Computed values

* Cd<sub>2</sub>ZnTe<sub>3</sub> (space group #156), neutral vacancy on the Cd sublattice (site 1 of 2), 24-atom simulation cell: PBE mean outward relaxation of the nearest neighbours around the defect -0.214 Å, largest displacement magnitude among host-lattice atoms 0.238 Å
* ordered Ga<sub>0.5</sub>Al<sub>0.5</sub>N (space group #8), neutral vacancy on the N sublattice (site 5 of 6), 36-atom simulation cell: PBE mean outward relaxation of the nearest neighbours around the defect -0.043 Å, largest displacement magnitude among host-lattice atoms 0.141 Å
* KNa5S6 (space group Amm2), neutral Na vacancy (site 1 of 3), 36-atom cell: LDA mean outward relaxation of the nearest neighbours around the defect 0.013 Å, largest displacement magnitude among host-lattice atoms 0.622 Å
* In<sub>2</sub>GaAs<sub>3</sub> (space group #119), neutral Ga-on-In antisite, 30-atom simulation cell: PBEsol mean outward relaxation of the nearest neighbours around the defect -0.137 Å, largest displacement magnitude among host-lattice atoms 0.146 Å